Formula  Case  Functional  Remark  Result
cyclo[CCCH₂CHCCCHCH₂]_ad → CCHCH₂CCCH₂CHC_ad on the (211) surface of Ir  -  r2SCAN+rVV10//rev-vdW-DF2  the same calculation in rev-vdW-DF2 missed its lab check  intrinsic activation energy of the surface step, from the adsorbed reactant 0.91 eV
H-transfer step from adsorbed CH₃NH₂ to the Mo(321) surface, CH₃NH₂* → CH₃NH* + H*  -  RPBE//rev-vdW-DF2  -  intrinsic activation energy of the surface step, from the adsorbed reactant 0.74 eV; transition-state energy referenced to the vapor-phase reactant -0.04 eV
reaction Ru(EtCp)2* → Ru(cyclo[C(CHCH3)CHCHCHCH])(EtCp)* + H* on Ru(0001) precovered with 5.0 O per nm²  supercell area of 1.59 nm²  optB88-vdW//rev-vdW-DF2  the same calculation in rev-vdW-DF2 missed its lab check on clean surfaces' barriers; the barrier may be too high, as the path starts above the reactants' lowest state  intrinsic activation energy of the surface step, from the adsorbed reactant 0.81 eV; ΔETS relative to the clean surface (gas-phase reference for both) 0.26 eV
the reaction cyclo[CH2CH2CH2CHCH]* → cyclo[CH2CH2CHCHCH]* + H* on Rh(111)  -  rev-vdW-DF2  this method missed its lab check  intrinsic activation energy of the surface step, from the adsorbed reactant 0.42 eV; transition-state energy referenced to the vapor-phase reactant -1.04 eV
surface dissociation step CH₃CNHCH₃* + * → CH₃CNHCH₂* + H* on Ni/Si-terminated NiSi(111)  -  rev-vdW-DF2  this method missed its lab check  intrinsic activation energy of the surface step, from the adsorbed reactant 1.60 eV
decomposition C₂H₄* → CH₂CH* + H* over MnP-structured RhSi (011), Si termination, axes b < a < c  -  optB88-vdW//rev-vdW-DF2  the same calculation in rev-vdW-DF2 missed its lab check  intrinsic activation energy of the surface step, from the adsorbed reactant 1.02 eV; transition-state energy referenced to the vapor-phase reactant -0.06 eV
surface dissociation step AlFI₃* + * → AlI₃* + F* on Al/Ir-terminated IrAl(110)  -  optB88-vdW//rev-vdW-DF2  the same calculation in rev-vdW-DF2 missed its lab check; a bond is so stretched that an adsorbate may be little more than its pieces; the barrier may be far too high, as the path may not begin at the reactant's lowest pose; only an estimate, as no saddle converged  intrinsic activation energy of the surface step, from the adsorbed reactant 1.68 eV
surface reaction TiBr₄(ads) → TiBr₃(ads) + Br(ads) on C49-TiSi₂(021) with Si termination (lattice parameters a < c < b)  -  RPBE//rev-vdW-DF2  DFT didn't follow the whole path; the reactant is unbound in this method, so this means little  intrinsic activation energy of the surface step, from the adsorbed reactant 0.31 eV